{"formula": "freestanding (001)-oriented HfO2 thin film 6 cation layers thick, cut from the ferroelectric orthorhombic Pca2_1 phase", "case": "polar axis c, with 1 × (F⁻ added on the positive face and O replaced by F on the negative face) per 26 Å² cell", "xc": "r2SCAN+rVV10", "remark": "not checked against measurements", "average bond length of 4-fold coordinated O at the positive polar surface [Å]": 2.18, "average q_Bader of O bound to 4 cations (P+ face) [e]": -1.34}
{"formula": "gas-phase dissociative ionization e⁻ + AlMe3(CO) → AlMe3 + CO⁺ + 2 e⁻", "xc": "ωB97M-V//ωB97X-D3(BJ)", "remark": "not checked against measurements", "thermochemical threshold Eth(0 K) [eV]": 14.48}
{"formula": "tetragonal ZrO2", "sg": "P4_2/nmc, No. 137", "case": "Pd_i", "xc": "G₀W₀@r2SCAN + r2SCAN relaxation energies", "remark": "a lower state may be missing; less sure for a partly filled d or f shell; the host's gap may be too narrow; not converged with the cell's size; not checked against measurements", "double donor level (1+/2+) above Ev [eV]": 2.90, "donor level (0/1+) above Ev [eV]": 3.32}
{"formula": "layered hexagonal Al0.75Sc0.25N with Zr donors on 6.25% of the cation sublattice and compensating metal-site vacancies on 2.08% of it, flat layers imposed", "case": "stress-free, one quasi-random Al32Sc12Zr3N48 cell", "xc": "GGA-PBEsol", "remark": "not checked against measurements", "energy above the wurtzite phase [meV per formula unit]": 50.7}
{"formula": "antipolar orthorhombic Pbca HfO2 with a strontium cation fraction of 3.12% and a compensating oxygen-vacancy concentration of 1.56% of O sites", "case": "stress-free, one quasi-random Hf31SrO63 cell", "xc": "HSE06 on r2SCAN+rVV10 geometries", "remark": "not checked against measurements", "calculated band gap (counting any defect levels) [eV]": 5.9}
{"formula": "RhCl2* + H* → RhCl* + HCl* on Si-terminated RhSi(011) (MnP-type, b < a < c)", "xc": "RPBE//rev-vdW-DF2", "remark": "no saddle was found on the path", "barrier along the proposed path, relative to the separately adsorbed reactants [eV]": 0.72}
{"formula": "cubic Au", "sg": "Fm-3m, No. 225", "case": "in shear on (110) along [1-10], other stresses relaxed", "xc": "GGA-PBEsol", "remark": "so low a stress is rough, and there may be a later peak", "true (Cauchy) shear stress when sheared by 1.4% [GPa]": 0.17, "true (Cauchy) shear stress when sheared by 3.5% [GPa]": 0.42, "true (Cauchy) shear stress when sheared by 7% [GPa]": 0.75, "true (Cauchy) shear stress when sheared by 10.5% [GPa]": 0.90, "true (Cauchy) shear stress when sheared by 12.2% [GPa]": 0.93, "true (Cauchy) shear stress when sheared by 14% [GPa]": 0.94}
{"formula": "CCC* → C2* + C* on Mo(111)", "xc": "RPBE//rev-vdW-DF2", "remark": "not checked against measurements", "ΔEr (each adsorbed species calculated separately) [eV]": -1.04}